Computed values

* alpha-quartz SiO2 [P3221], Cd on Si's site, in its lowest form at each charge: HSEsol (remark: a doubtful state; not checked against measurements) (0/−) level relative to the valence band maximum 2.95 eV
* hydroxylated monoclinic ZrO2(-111), with 4.5 bridging OH per nm², reaction O-H* + SiH(NMe2)3 → O-SiH(NMe2)2* + HNMe2 (first ligand exchange), 1.33 nm² cell: RPBE//r2SCAN+rVV10 (remark: not checked against measurements) net reaction energy including product desorption, from separated reactants to separated products 0.38 eV, best-site reaction energy including product desorption, from separated reactants to separated products (best of the sites found) -0.42 eV, energy of reaction from isolated reactants to adsorbed products, before any product desorbs 0.76 eV, E_des (product) -0.38 eV
* Si0.5Ge0.5(100)-(2×1) slab with every dimer atom bonded to a single F, etch step (*Ge)2GeF2 → the surface without it + GeF2(g) (GeF2 leaving; once the site has reacted with 1 F2), 1.22 nm² cell: r2SCAN+rVV10 (remark: this method missed its lab check on desorption; one random arrangement of the alloy) ΔE to the separated products 2.25 eV, reaction energy of the product desorption step 0.87 eV
* a free-standing (100) film of 8 cation layers cut from tetragonal (P42/nmc) Hf0.5Zr0.5O2, indexed on a 3.6 × 3.6 × 5.2 Å cell, Hf and Zr in alternate planes, with 1 × (O replaced by NH) on each face per 37 Å² cell: r2SCAN on r2SCAN+rVV10 geometries (remark: not checked against measurements; the film left that phase as it relaxed, and what it became depends on the search; rough, as the bare film leaves this phase) total-energy change per substitution of NH for O on the bare film, with uptake of NH3 and release of H2O (negative when energetically favoured) 1.232 eV
* the gas-phase reaction InCl2Br → InCl2 + Br: CCSD(T)//PBE0-D3(BJ) (remark: not checked against measurements) BDE_298 309.4 kJ mol⁻¹
* B3-type GaN with La at 33.3% cation-site occupancy, stress-free, one quasi-random Ga32La16N48 cell: DFT (PBEsol) (remark: not checked against measurements) a 4.819 angstrom
* P21/c HfO2 with 12.5% of the cations replaced by Ce, stress-free, one quasi-random Hf28Ce4O64 cell: HSE06 on r2SCAN+rVV10 geometries (remark: not checked against measurements) calculated energy band gap (counting any defect levels) 3.95 eV
* amorphous indium-zinc oxide (2:1 In:Zn), In atom (bonded to 5 O and 1 H; to 6 O without the defect; 2.00 Å from the defect) at an O vacancy holding one H (charge +1; as H on metal; the missing O was bonded to 3 In; nearest metals In at 2.0 Å, In at 2.1 Å, In at 2.8 Å, In at 3.3 Å and In at 3.7 Å): r2SCAN meta-GGA (remark: not checked against measurements; a learned potential made the glass; without the cell's charged background, about 0.2 eV higher per unit of positive charge; with the core hole its sign may differ) In 1s BE shift (initial state only) vs. mean In BE of the defect-free film 0.72 eV, initial-state ΔBE(In 1s) vs. the same atom without the defect 0.34 eV
* surface reaction CHCCHCHCHCHO_ads → CHCCHCCHCHO_ads + H_ads on single-crystal Ru(0001): rev-vdW-DF2 dTS(C-H), breaking bond 1.59 angstrom, magnitude of the TS imaginary frequency with the slab atoms held fixed 835 1/cm, net atomic Bader charges summed over the adsorbate in the transition state -1.29 e, zero-point vibrational energy correction to the forward reaction barrier -0.13 eV
* polar Pca2₁ phase of HfO2 with 6.25 cat.% Al and compensating vacancies on 1.56% of O sites, (001) film at -3% biaxial strain, one quasi-random Hf30Al2O63 cell, uniform polarization reversal through the tetragonal structure: r2SCAN meta-GGA (remark: not checked against measurements) barrier height for polarization switching 87.4 meV per formula unit, ΔE between final and initial polarization states, E_final − E_initial, with dopants kept on their original sites 39.1 meV per formula unit, spontaneous polarisation along c, taken as half the switched charge 53.5 μC/cm2
* substrate-free HfO2 film with a thickness of 6 cation layers, cut parallel to the (001) plane of the polar Pca21 crystal, polar axis c, with 1 × (O replaced by N on the positive face and O replaced by F on the negative face) per 26 Å² cell: one-shot HSE06 on r2SCAN+rVV10 orbitals and geometries (remark: not checked against measurements) γ_surf (mean of both faces, relative to the crystal and free HF and NH3 and H2O at 0 K) 2.21 J/m², energy relative to the bulk monoclinic (P21/c) phase and free HF and NH3 and H2O at 0 K 675.3 meV per cation, E(parent bulk) − E(monoclinic P21/c bulk) 71.9 meV per cation
* gaseous YMeCl2, name: dichloro(methyl)yttrium: ωB97X-D3(BJ) E_ZPE 0.958 eV, highest vibrational frequency in the harmonic approximation 3096 1/cm
* product complex of the gas-phase protolysis Co(acac)2 + HCl → Co(acac)Cl + Hacac, quartet; Hacac: acetylacetone (enol), acac: acetylacetonate: r2SCAN-D4//ωB97X-D3(BJ) (remark: not checked against measurements) ΔH(298 K) relative to separated reactants -54.9 kJ mol⁻¹
* amorphous phase of In-Ga-Zn-O with 3:1:2 cation stoichiometry, O atom (bonded to 3 In; 2.75 Å from the defect) at interstitial H (charge -1; as H on metal; nearest metals In at 1.8 Å, Zn at 1.8 Å, In at 2.8 Å, Zn at 2.8 Å and Zn at 3.0 Å): HSE06 on r2SCAN geometries (remark: such values missed their lab check; a learned potential made the glass; usually not the lowest form at this charge; includes a lasting rearrangement of the glass) NQCC C_Q for ¹⁷O 5.24 MHz
* orthorhombic Sc3P2 [Pnma, orthorhombic], r2SCAN structure, axes b < a < c: LAK + Boltzmann transport with a constant mean free path (remark: not checked against measurements) orbital magnetoresistance with the field perpendicular to the current (three-axis average, field × mean free path = 100 T nm) 1.2 %, orbital magnetoresistance with the field perpendicular to the current (three-axis average, field × mean free path = 1000 T nm) 44 %, ordinary (orbital) longitudinal magnetoresistance averaged over three axes at a field–mean-free-path product of 100 T nm 0.48 %, ordinary (orbital) longitudinal magnetoresistance averaged over three axes at a field–mean-free-path product of 1000 T nm 15 %
* clean Mo(110), reaction C4H4N* + H2 → pyrrole + H* at a full inhibitor layer of pyrrole (bound by pyrrole → C4H4N* + ½ H2; 4.6 per nm²), 1.54 nm² cell, gas at 10 Pa: transition-state theory on rev-vdW-DF2//r2SCAN+rVV10 (remark: r2SCAN+rVV10 missed its lab check on layers' densities and losses; a higher saddle may lie on the way) activation energy for reaction out of the adsorbed state from the Arrhenius equation at 250 °C 0.67 eV, log10 of the first-order rate constant for reaction of the adsorbed species, in s⁻¹, at 250 °C 4.5, log10(k_rev/s⁻¹) at 250 °C 3.9, log10 of the reactive sticking coefficient at 250 °C -8.4